First-principles data

| Crystal | System | Functional | Remark | Result |
|---|---|---|---|---|
| reaction Ru(Me-amd)2(CO)2* → Ru(Me-amd)2(CO)* + CO* on Ru(0001) | Me-amd: N,N'-dimethylacetamidinate | rev-vdW-DF2 | this method missed its lab check | E_a from the adsorbed reactant 0.43 eV; transition-state energy referenced to the vapor-phase reactant -3.21 eV |
| reaction CO* → C* + O* on Si-terminated CoSi2(111) precovered with 3.6 CO per nm² | slab cell with a surface area of 1.12 nm² | r2SCAN+rVV10//rev-vdW-DF2 | the same calculation in rev-vdW-DF2 missed its lab check on clean surfaces' barriers | E_a from the adsorbed reactant 2.48 eV; reverse activation barrier from the separately adsorbed products 0.82 eV; transition-state energy referenced to the vapor-phase reactant 1.41 eV; TS energy shift, covered minus clean surface, gas-referenced 0.89 eV |
| formation of SiOC(CH3)(CHC(CH3)(O))* and H* from SiHOC(CH3)(CHC(CH3)(O))* on the IrSi(011) surface terminated by Si atoms (axes chosen so that b < a < c) | - | RPBE//rev-vdW-DF2 | - | E_a from the adsorbed reactant 0.68 eV |
| CH3I* → CH3* + I* on the Si-terminated tetragonal MoSi2(112) surface | - | RPBE//rev-vdW-DF2 | - | E_a from the adsorbed reactant 0.57 eV; transition-state energy referenced to the vapor-phase reactant 0.55 eV |
| Hf(NH3)Cl4(a) → Hf(NH2)Cl4(a) + H(a) on HfN(100)-Hf/N | - | optB88-vdW//rev-vdW-DF2 | the same calculation in rev-vdW-DF2 missed its lab check; the program warned about an electronic state; a much lower path may exist | E_a from the adsorbed reactant 1.73 eV |
| elementary step N2H4* → 2NH2* on TiN(100) (N/Ti-terminated) | - | RPBE//rev-vdW-DF2 | - | E_a from the adsorbed reactant 0.40 eV; transition-state energy referenced to the vapor-phase reactant 0.13 eV |
| CH3OH(ads) → CH2OH(ads) + H(ads) on the Mo(321) surface | - | optB88-vdW//rev-vdW-DF2 | the same calculation in rev-vdW-DF2 missed its lab check | E_a from the adsorbed reactant 0.75 eV; transition-state energy referenced to the vapor-phase reactant -0.30 eV |
| *CHCHNH → *CHCHN + *H on NiSi2(111) (Si-terminated) | - | optB88-vdW//rev-vdW-DF2 | the same calculation in rev-vdW-DF2 missed its lab check | E_a from the adsorbed reactant 1.23 eV |
| reaction Rh(acac)3* → Rh(CH3C(O)CHC(CH2)O)(acac)2* + H* on Rh(111) precovered with 23.5 B per nm² | 1.57 nm² cell, acac: acetylacetonate | RPBE//rev-vdW-DF2 | the surface itself rearranges; the layer has a lower arrangement that the search missed; the search may have missed a lower arrangement of the layer; the reactant is unbound in this method, so this means little | E_a from the adsorbed reactant 1.35 eV |
| *CH2CC → *CHCC + *H on Mo5Si3(110) (Si-terminated) | - | RPBE//rev-vdW-DF2 | - | E_a from the adsorbed reactant 0.98 eV |
| the reaction CH3C(CH)O* → CH3CO* + CH* on Ir(211) | - | r2SCAN+rVV10//rev-vdW-DF2 | the same calculation in rev-vdW-DF2 missed its lab check | E_a from the adsorbed reactant 1.05 eV |
| Al(N(CH3)2)Br* → Al(N(CH3)2)* + Br* on the Al-terminated γ-TiAl(110) surface | - | rev-vdW-DF2 | this method missed its lab check; the top lies below the separated reactants or products | E_a from the adsorbed reactant 0.74 eV |
| bond cleavage in Mo(NH3)(CO)3* yielding Mo(NH2)(CO)3* and H* on the Mo/N-terminated (001) facet of β-phase Mo2N | - | RPBE//rev-vdW-DF2 | - | E_a from the adsorbed reactant 1.34 eV |
| elementary step CH3NH2* → CH3* + NH2* on RhAl(110) with mixed Al/Rh termination | - | rev-vdW-DF2 | this method missed its lab check | E_a from the adsorbed reactant 1.96 eV; transition-state energy referenced to the vapor-phase reactant 0.89 eV |
| SiH3SiH2SiH2* → SiH2SiH2* + SiH3* reaction on silicon-terminated MnP-type RhSi(011) (axes b < a < c) | - | RPBE//rev-vdW-DF2 | - | E_a from the adsorbed reactant 0.67 eV |
| breakdown of CHCHCC already adsorbed on copper (111) into CHCC* and CH* | - | r2SCAN+rVV10//rev-vdW-DF2 | the same calculation in rev-vdW-DF2 missed its lab check | E_a from the adsorbed reactant 1.92 eV |
| the reaction SiH4* → SiH3* + H* on Sc/Si-terminated ScSi(010) (axes c < a < b) | - | rev-vdW-DF2 | this method missed its lab check | E_a from the adsorbed reactant 0.28 eV; transition-state energy referenced to the vapor-phase reactant -0.80 eV |
| *AlH2 → *AlH + *H on Al3Ta(110) (Al-terminated) | - | optB88-vdW//rev-vdW-DF2 | the same calculation in rev-vdW-DF2 missed its lab check; the saddle has no imaginary mode on a rigid slab; the top lies below the separated reactants or products | E_a from the adsorbed reactant 0.47 eV |
| SiCl2F* ⟶ SiCl2* + F* dissociation on the mixed Ru/Si-terminated (110) facet of RuSi (CsCl type) | - | RPBE//rev-vdW-DF2 | - | E_a from the adsorbed reactant 1.11 eV |
| Al(CH3)F2* → AlF2* + CH3* on Al-terminated Al3Ti(110) | - | optB88-vdW//rev-vdW-DF2 | the same calculation in rev-vdW-DF2 missed its lab check; the top lies below the separated reactants or products | E_a from the adsorbed reactant 0.53 eV; transition-state energy referenced to the vapor-phase reactant -1.33 eV |
| the reaction SiHCl* → SiCl* + H* on Si-terminated C49-TiSi2(021) (axes a < c < b) | - | RPBE//rev-vdW-DF2 | - | E_a from the adsorbed reactant 0.31 eV |
| reaction Ni(tmeda)(C2H5)Cl* → Ni(tmeda)Cl* + C2H5* on Al/Ni-terminated NiAl(110) | tmeda: tetramethylethylenediamine | RPBE//rev-vdW-DF2 | - | E_a from the adsorbed reactant 1.17 eV |
| CH2C(C)C(ads) → CHC(C)C(ads) + H(ads) on the Ni(111) surface | - | RPBE//rev-vdW-DF2 | - | E_a from the adsorbed reactant 1.36 eV |
| the reaction Al(N(CH3)2)Cl2* → Al(N(CH3)2)Cl* + Cl* on Al-terminated θ-CuAl2(001) | - | r2SCAN+rVV10//rev-vdW-DF2 | the same calculation in rev-vdW-DF2 missed its lab check | E_a from the adsorbed reactant 0.48 eV; transition-state energy referenced to the vapor-phase reactant -1.99 eV |
| SiCl3N(CH3)2(a) → SiCl2N(CH3)2(a) + Cl(a) on NiSi(111)-Ni/Si | - | optB88-vdW//rev-vdW-DF2 | the same calculation in rev-vdW-DF2 missed its lab check; the saddle is mainly another motion than the bond's breaking | E_a from the adsorbed reactant 0.33 eV; transition-state energy referenced to the vapor-phase reactant -0.47 eV |
| the reaction SiH2Cl2* → SiH2Cl* + Cl* on Si-terminated tetragonal WSi2(112) | - | rev-vdW-DF2 | this method missed its lab check | E_a from the adsorbed reactant 0.48 eV; transition-state energy referenced to the vapor-phase reactant 0.10 eV |
| the reaction Ta(HF)(NH)F3* → Ta(NH)F3* + HF* on N-terminated ε-TaN(10-11) | - | rev-vdW-DF2 | this method missed its lab check; a reactant or product has no intact minimum | E_a from the adsorbed reactant 0.74 eV |